DFT results

PBEsol ΔSCF on r²SCAN+rVV10 geometries predicts that a Cl atom (bonded to Si; one of 2 alike) of intact adsorbed Si2Cl6 on bare W(110) (coverage 0.88 per nm²) (remark: not checked against measurements; at best metastable, as a reacted form is lower; a charge-transfer final state, so the main line may lie higher) has a Cl 2p3/2 binding energy shift relative to Cl bonded to Si in gas-phase Si₂Cl₆ (work function of the adsorbate-free surface added) of -1.06 eV.